GGA-PBE gives SnSi5C2 (space group Cm) a density of states within about 0.2 eV of the Fermi level of 0.089 states/eV per atom.
GGA-PBE gives LuYSi$_2$O$_7$ (space group C2) (remark: doubtful) a hole mass (harmonic mean over directions) of 2.646 m_e.
r²SCAN gives Zn3S2Se (space group P3m1) (remark: without LO-TO splitting) a highest zone-center phonon of 334 cm-1.
GGA-PBEsol gives a sheet of ZrHfO$_3$Te (-1% uniaxial strain along a shortest lattice vector) (remark: doubtful) an ionization potential of 5.2 eV.
GW (G0W0 from PBEsol) gives AlGaN$_2$ (space group Pmn2$_1$) (at 4 GPa) a calculated band gap of 4.6 eV.
GGA-PBEsol gives PdPt$_3$Si$_2$ (space group Amm2) (+2% biaxial strain in the (010) plane, other dimensions held) a calculated band gap of 0.0 eV.
LDA predicts that ZrSe2 (space group P63/mmc) has a density of states within about 0.2 eV of the Fermi level of 0.233 states/eV per atom.
GGA-PBEsol gives BC$_2$N (space group P222$_1$) a lattice constant a of 3.583 Å, a lattice constant b of 3.633 Å, a lattice constant c of 3.588 Å, a density of 3.473 g/cm³ and a mean distance to the nearest neighbour of 1.548 Å.
GGA-PBEsol predicts that W$_2$S$_3$Se (space group P3m1) (remark: doubtful: it includes the strain energy of another functional's geometry) has a formation energy of -0.8 eV/atom.
GGA-PBEsol predicts that IrVZrSi$_2$ (space group I$\bar{4}$m2) has a density of states within about 0.2 eV of the Fermi level of 0.659 states/eV per atom, a spin polarisation near the Fermi level of 39.70 % and a largest spin moment on one atom of 1.619 μB.
GGA-PBE gives InAl (space group P4/mmm) (+3% uniaxial strain along [001]) a density of states within about 0.2 eV of the Fermi level of 0.462 states/eV per atom, a mean Fermi velocity of 13.62 10⁵ m/s and a uniaxial stress, positive in tension of 1.289 GPa.
PW91 gives Nb$_2$VGeSi$_5$ (space group I4mm) a volume of 15 Å³/atom.
r²SCAN+SOC gives HfZrTi2Si8 (space group Amm2) (remark: doubtful: it includes the strain energy of another functional's geometry) a formation energy of -0.6 eV/atom.
SevenNet-l3i5+D3(BJ) (machine-learned potential) gives InCuBr$_4$ (space group C2/m) (at 1.5 GPa) a volume of 25 Å³/atom.
LDA predicts that TiZrSr$_2$O$_6$ (space group Amm2) (remark: doubtful) has an electron effective mass of 2.19 m_e.
PET-OMAD-S+D3(BJ) (machine-learned potential) predicts that Mg3BiPAs2 (space group P-6m2) (at 2 GPa) has a lowest optical phonon at the zone centre (negative if imaginary) of -46.46 cm⁻¹.
r²SCAN predicts that Zn$_2$CoCs$_3$F$_9$ (space group P6$_3$/mmc) has a largest spin moment on one atom of 2.780 μB.
GGA-PBEsol predicts that GaIn$_2$Sc$_2$N$_5$ (space group R3m) (+3% uniaxial strain along [0001], other dimensions held) has a mean distance to the nearest neighbour of 2.253 Å, a shortest distance from In to its first shell of neighbours of 2.315 Å and a longest distance from In to its first shell of neighbours of 2.342 Å.
GGA-PBEsol predicts that AlGa$_3$O$_6$ (space group Cm) (-1% uniaxial strain along [010]) has an energy relative to the unstrained cell of 1.014 meV/atom and a uniaxial stress, positive in tension of -2.945 GPa.
GGA-PBEsol predicts that Na$_6$GeSe (space group P$\bar{6}$m2) has a density of states within about 0.2 eV of the Fermi level of 0.277 states/eV per atom.
HSE predicts that a sheet of ScCl$_3$ has a calculated band gap of 5.5 eV.
r²SCAN predicts that SnBi$_2$FeO$_6$ (space group Cm) (remark: not the ground state; doubtful: it includes the strain energy of another functional's geometry) has a formation energy of -1.4 eV/atom.
HSE predicts that HfCoLa$_2$O$_6$ (space group Fm$\bar{3}$m) (remark: not the ground state) has a calculated band gap of 0.0 eV.
GGA-PBE predicts that In$_9$Fe$_4$Y$_2$La$_9$ (space group Cmmm) has a magnetic moment of 0.2 μB/atom.